Simulation summary

[r²SCAN] Np2Tc3Si4 in P21/c, No. 14: total magnetic moment per atom = 0.77 μB/atom
[r2SCAN+rVV10] glaserite-type K3ScV2O8: total magnetic moment per atom = 0.00 μB/atom
[HSE06] huntite-type yttrium gallium borate: total magnetic moment per atom = 0.00 μB/atom
[r2SCAN+rVV10] HfAuAl in F-43m, No. 216: total magnetic moment per atom = 0.00 μB/atom
[r2SCAN+rVV10] Ca2H2O in P-3m1: total magnetic moment per atom = 0.00 μB/atom
[r2SCAN+U] Ag3Ti2F14 in P-1: total magnetic moment per atom = 0.00 μB/atom
[r²SCAN] Li2CdSiO4 in P-42m, No. 111: total magnetic moment per atom = 0.00 μB/atom
[r2SCAN+U] manganese dioxide in Pnnm, No. 58: total magnetic moment per atom = 0.00 μB/atom
[r²SCAN] AuCdAl in F-43m, No. 216: total magnetic moment per atom = 0.00 μB/atom
[r²SCAN] Mo3Re2B4C3 in P-6m2: total magnetic moment per atom = 0.00 μB/atom
[r2SCAN+U] CoPtO3 in Fdd2: total magnetic moment per atom = 0.60 μB/atom
[r2SCAN+rVV10] Ca2LaPTe2 in P-3m1: total magnetic moment per atom = 0.00 μB/atom
[r2SCAN+U] Cs2KCrCl6 in Fm-3m, No. 225 (remark: the magnetic order is undecided): total magnetic moment per atom = 0.00 μB/atom
[r²SCAN] Na4Fe2O5 in P-1, No. 2: total magnetic moment per atom = 0.00 μB/atom
[r²SCAN] Co3SnGeS2 in R-3m, No. 166: total magnetic moment per atom = 0.14 μB/atom
[r²SCAN] Sr3MnN3H in P63/m (remark: the magnetic order is undecided): total magnetic moment per atom = 0.12 μB/atom
[HSE06] Bi2Be2O5 in C2/c: total magnetic moment per atom = 0.00 μB/atom
[r2SCAN+rVV10] Bi2Sn5I10 in P-3m1, No. 164: total magnetic moment per atom = 0.00 μB/atom
[r²SCAN] Mn2Co3NiSi2 in P4/nmm, No. 129: total magnetic moment per atom = 1.29 μB/atom
[r2SCAN+U] manganese trichloride in C2/m, No. 12: total magnetic moment per atom = 0.00 μB/atom
[r2SCAN+rVV10] Bi2AuO4Br in I4/mcm, No. 140: total magnetic moment per atom = 0.00 μB/atom
[r²SCAN] CsLuHfO4 in P-1, No. 2: total magnetic moment per atom = 0.00 μB/atom
[r²SCAN] V3Co2Ni3Pt4 in I-4m2, No. 119: total magnetic moment per atom = 0.30 μB/atom
[r2SCAN+rVV10] BaGe3P2S4 in P1, No. 1: total magnetic moment per atom = 0.00 μB/atom
[r²SCAN] BaAu4Ga4 in P4/nbm: total magnetic moment per atom = 0.00 μB/atom
[PBE] cadmium chromate in I41/amd, No. 141: total magnetic moment per atom = 0.00 μB/atom
[HSE06] strontium hexafluorogermanate in R-3, No. 148: total magnetic moment per atom = 0.00 μB/atom
[r2SCAN+rVV10] BaHgGe2Se6 in P1: total magnetic moment per atom = 0.00 μB/atom
[r2SCAN+rVV10] InVBr3 in Cmcm: total magnetic moment per atom = 0.00 μB/atom
[r²SCAN] Sc3Zr3BeP2 in P-62m, No. 189: total magnetic moment per atom = 0.25 μB/atom
[r2SCAN+rVV10] Ac3Cu3Sb4 in I-43d, No. 220: total magnetic moment per atom = 0.00 μB/atom
[r²SCAN] L21 Pd2HfAl: total magnetic moment per atom = 0.00 μB/atom